Computed values

near-interface Si dangling bond backed by three O, SiO2 on Si(110), 4.3 Å into the a-SiO2 from interface 2; DFT-r2SCAN (remark: one site in one model; the same calculation in HSE06 missed its lab check); Et − Ev (+1/0), Si: 0.54 eV
Si dangling bond (backed by three Si) near the interface of HfO2/SiO2 on Si(001) (model 2), 0.6 Å into the silicon from its lower (001) interface with SiO2 (interface 4); DFT-HSE06 (remark: one site in one model; one charge is only metastable; this method failed its lab check); Et − Ev (+1/0), Si: -0.11 eV; CTL (+1/0) depth below the Si CBM: 1.24 eV; ε(+1/0) − E_VBM, a-HfO2: 2.63 eV; (+1/0) charge transition level below the CBM of amorphous HfO2: 2.93 eV; ε(+1/0) − E_VBM, a-SiO2: 3.60 eV; (+1/0) charge transition level below the CBM of amorphous SiO2: 3.87 eV
Si4O5N2 on Si(001), Si dangling bond (backed by three Si, a model of the Pb1 centre) with B in place of the Si near the interface, at a depth of 1.1 Å in the Si from interface 2; DFT-HSE06 (remark: one site in one model; one charge is only metastable; this method missed its lab check); Et − Ev (0/-1), Si: 1.17 eV
an N vacancy near the interface of Si3N4 on Si(001), 0.2 Å into the amorphous Si3N4 from interface 2, at a site bonded to 3 Si; DFT-HSE06 (remark: one site in one model; a nearby site is lower; a lower state of another sort isn't counted; this method missed its lab check); Et − Ev (+3/+1), Si: 0.03 eV; CTL (+3/+1) depth below the Si CBM: 1.09 eV; ε(+3/+1) − E_VBM, a-Si3N4: 1.47 eV; (+3/+1) charge transition level below the CBM of amorphous Si3N4: 2.97 eV; Et − Ev (+1/0), Si: 0.64 eV; CTL (+1/0) depth below the Si CBM: 0.49 eV